Computed values

With r2SCAN, we obtain for a Zn atom (neighbours O at 1.92, 1.96 and 2.08 Å; nearest metal Zn at 2.64 Å; 1.59 Å from the defect) with the most spin in its sphere at an O vacancy with one H 3.5 Å away (charge 0; as H on metal; the missing O was bonded to 1 Ga and 3 Zn; the metals nearest to the vacant site are Zn at 1.6 Å, Zn at 2.0 Å, Zn at 2.0 Å, Zn at 2.2 Å and Zn at 3.2 Å) in amorphous In-Ga-Zn oxide (In:Ga:Zn = 2:1:3) (remark: not checked against measurements; a learned potential made the glass; the isotropic part lacks core polarization; this form is never the stable one in HSE06) an isotropic ⁶⁷Zn hyperfine coupling of 307 MHz, a principal ⁶⁷Zn hyperfine value (smallest in size) of 296 MHz, a principal ⁶⁷Zn hyperfine value (middle in size) of 297 MHz and a principal ⁶⁷Zn hyperfine value (largest in size) of 326 MHz.

With r2SCAN, we obtain for a Zn atom (neighbours O at 1.94, 1.95, 2.02 and 2.06 Å; nearest metal Ga at 3.03 Å; 3.72 Å from the defect) at an O vacancy holding one H (charge 0; as H on metal; the missing O was bonded to 4 In; nearest metals In at 2.2 Å, In at 2.3 Å, In at 2.6 Å, In at 2.7 Å and Ga at 3.6 Å) in InGaZnO4 in a low-density amorphous state at 5.53 g/cm³ (remark: not checked against measurements; a learned potential made the glass; the isotropic part lacks core polarization; this form is never the stable one in HSE06) an isotropic ⁶⁷Zn hyperfine coupling of 13.0 MHz, a principal ⁶⁷Zn hyperfine value (smallest in size) of 12.0 MHz, a principal ⁶⁷Zn hyperfine value (middle in size) of 12.3 MHz and a principal ⁶⁷Zn hyperfine value (largest in size) of 14.7 MHz.